Simulation summary

4H-carborundum, Ca_Si defect, 4H polytype, quasi-cubic (k) Si site, charge +1, 3 unpaired electrons, no free-carrier scattering, 1e20 defects/cm³, averaged over directions | PBEsol (partly with r²SCAN force constants) + T-matrix and Boltzmann transport (remark: the same calculation in r2SCAN missed its lab check on dopants that give free carriers; the defect's scattering is probably a little low; leaves out scattering by the defect's spin or reorientation; from a small supercell, whose images affect the defect strongly) | lattice thermal conductivity at 300 K with a boundary scattering length of 20 nm 23.3 W m⁻¹ K⁻¹ | lattice thermal conductivity at 300 K with a boundary scattering length of 100 nm 47.1 W m⁻¹ K⁻¹ | lattice thermal conductivity at 300 K with a boundary scattering length of 1000 nm 76.3 W m⁻¹ K⁻¹
gallium monoarsenide (GaAs), Fe_i defect, charge +1, 3 unpaired electrons, no free-carrier scattering | r²SCAN + T-matrix and Boltzmann transport (remark: this method missed its lab check on dopants that give free carriers; the defect's scattering is probably a little low; leaves out scattering by the defect's spin or reorientation) | lattice thermal conductivity κL (300 K, 1e17 defects/cm³) 42.4 W m⁻¹ K⁻¹ | phonon heat conductivity for 1 × 10¹⁸ defects per cubic centimetre at 300 K 41.4 W m⁻¹ K⁻¹ | phonon thermal conductivity at 300 K and a defect density of 1 × 10¹⁹ cm⁻³ 36.5 W m⁻¹ K⁻¹ | 300 K lattice thermal conductivity at a defect density of 1E20 cm-3 23.3 W m⁻¹ K⁻¹ | phonon thermal conductivity at 300 K and a defect density of 1 × 10²¹ cm⁻³ 9.54 W m⁻¹ K⁻¹
diamond (carbon), Nb_C defect, charge -1, 2 unpaired electrons, no free-carrier scattering, 1e20 defects/cm³ | r²SCAN + T-matrix and Boltzmann transport (remark: this method missed its lab check on dopants that give free carriers; leaves out scattering by the defect's spin or reorientation) | phonon thermal conductivity at 300 K with the defect's mass mismatch but unchanged force constants 558 W m⁻¹ K⁻¹ | κ_lat at 300 K with the defect modeled as a pure force-constant perturbation 645 W m⁻¹ K⁻¹
monoclinic gallia, Ti_Ga defect, octahedral Ga site, charge +1, no free-carrier scattering, averaged over directions | HSE06 (partly with r²SCAN force constants) + T-matrix and Boltzmann transport (remark: the same calculation in r2SCAN missed its lab check on dopants that give free carriers; the defect's scattering is probably a little low; the change in the bonds probably reaches beyond the atoms calculated) | lattice thermal conductivity κL (300 K, 1e17 defects/cm³) 16.2 W m⁻¹ K⁻¹ | phonon heat conductivity for 1 × 10¹⁸ defects per cubic centimetre at 300 K 16.2 W m⁻¹ K⁻¹ | phonon thermal conductivity at 300 K and a defect density of 1 × 10¹⁹ cm⁻³ 16.2 W m⁻¹ K⁻¹ | 300 K lattice thermal conductivity at a defect density of 1E20 cm-3 15.6 W m⁻¹ K⁻¹ | phonon thermal conductivity at 300 K and a defect density of 1 × 10²¹ cm⁻³ 12.4 W m⁻¹ K⁻¹
elemental silicon (Si), N_i defect, neutral, 1 unpaired electron | HSE06 (partly with r²SCAN force constants) + T-matrix and Boltzmann transport (remark: the same calculation in r2SCAN missed its lab check; leaves out scattering by the defect's spin or reorientation; from a small supercell, whose images affect the defect strongly) | lattice thermal conductivity κL (300 K, 1e17 defects/cm³) 174 W m⁻¹ K⁻¹ | phonon heat conductivity for 1 × 10¹⁸ defects per cubic centimetre at 300 K 172 W m⁻¹ K⁻¹ | phonon thermal conductivity at 300 K and a defect density of 1 × 10¹⁹ cm⁻³ 156 W m⁻¹ K⁻¹ | 300 K lattice thermal conductivity at a defect density of 1E20 cm-3 105 W m⁻¹ K⁻¹ | phonon thermal conductivity at 300 K and a defect density of 1 × 10²¹ cm⁻³ 50.2 W m⁻¹ K⁻¹
ZnInGaO4 (R3m), Er on In's site, ordered model, neutral, 1e20 defects/cm³, averaged over directions | PBEsol (partly with r²SCAN force constants) + T-matrix and Boltzmann transport (remark: the same calculation in r2SCAN missed its lab check; the real, disordered material conducts heat much less well) | lattice thermal conductivity at 300 K with a boundary scattering length of 20 nm 5.13 W m⁻¹ K⁻¹ | lattice thermal conductivity at 300 K with a boundary scattering length of 100 nm 8.87 W m⁻¹ K⁻¹ | lattice thermal conductivity at 300 K with a boundary scattering length of 1000 nm 14.8 W m⁻¹ K⁻¹
β-trisilicon tetranitride, B_Si defect, charge -1, no free-carrier scattering, 1e20 defects/cm³, averaged over directions | r²SCAN + T-matrix and Boltzmann transport (remark: this method missed its lab check on dopants that give free carriers; this method makes the pure crystal's conductivity far too high) | phonon thermal conductivity at 300 K with the defect's mass mismatch but unchanged force constants 182 W m⁻¹ K⁻¹
alpha-aluminium oxide (R-3c), As_O defect, charge -1, no free-carrier scattering, averaged over directions | HSE06 (partly with r²SCAN force constants) + T-matrix and Boltzmann transport (remark: the same calculation in r2SCAN missed its lab check on dopants that give free carriers; the defect's scattering is probably a little low) | lattice thermal conductivity κL (300 K, 1e17 defects/cm³) 37.3 W m⁻¹ K⁻¹ | phonon heat conductivity for 1 × 10¹⁸ defects per cubic centimetre at 300 K 37.0 W m⁻¹ K⁻¹ | phonon thermal conductivity at 300 K and a defect density of 1 × 10¹⁹ cm⁻³ 34.6 W m⁻¹ K⁻¹ | 300 K lattice thermal conductivity at a defect density of 1E20 cm-3 24.1 W m⁻¹ K⁻¹ | phonon thermal conductivity at 300 K and a defect density of 1 × 10²¹ cm⁻³ 10.8 W m⁻¹ K⁻¹
cubic boron monophosphide, As_B defect, charge +2, no free-carrier scattering | PBEsol (partly with r²SCAN force constants) + T-matrix and Boltzmann transport (remark: the same calculation in r2SCAN missed its lab check on dopants that give free carriers; from a small supercell, whose images affect the defect strongly) | lattice thermal conductivity κL (300 K, 1e17 defects/cm³) 491 W m⁻¹ K⁻¹ | phonon heat conductivity for 1 × 10¹⁸ defects per cubic centimetre at 300 K 458 W m⁻¹ K⁻¹ | phonon thermal conductivity at 300 K and a defect density of 1 × 10¹⁹ cm⁻³ 341 W m⁻¹ K⁻¹ | 300 K lattice thermal conductivity at a defect density of 1E20 cm-3 170 W m⁻¹ K⁻¹ | phonon thermal conductivity at 300 K and a defect density of 1 × 10²¹ cm⁻³ 57.8 W m⁻¹ K⁻¹
BN (F-43m), Cr on B's site, charge +1, 2 unpaired electrons, no free-carrier scattering, 1e20 defects/cm³ | r²SCAN + T-matrix and Boltzmann transport (remark: this method missed its lab check on dopants that give free carriers; the defect's scattering is probably a little low; leaves out scattering by the defect's spin or reorientation) | lattice thermal conductivity at 300 K with a boundary scattering length of 20 nm 56.4 W m⁻¹ K⁻¹ | lattice thermal conductivity at 300 K with a boundary scattering length of 100 nm 136 W m⁻¹ K⁻¹ | lattice thermal conductivity at 300 K with a boundary scattering length of 1000 nm 232 W m⁻¹ K⁻¹
gallium monophosphide (GaP), Hf_Ga defect, charge +1, no free-carrier scattering, 1e20 defects/cm³ | PBEsol (partly with r²SCAN force constants) + T-matrix and Boltzmann transport (remark: the same calculation in r2SCAN missed its lab check on dopants that give free carriers; the defect's scattering is probably a little low; from a small supercell, whose images affect the defect strongly) | κ_lat at 300 K with the defect modeled as a pure force-constant perturbation 39.3 W m⁻¹ K⁻¹
aluminium nitride (AlN), W_Al defect, charge +3, no free-carrier scattering, 1e20 defects/cm³, averaged over directions | HSE06 (partly with r²SCAN force constants) + T-matrix and Boltzmann transport (remark: the same calculation in r2SCAN missed its lab check on dopants that give free carriers) | phonon thermal conductivity at 300 K with the defect's mass mismatch but unchanged force constants 121 W m⁻¹ K⁻¹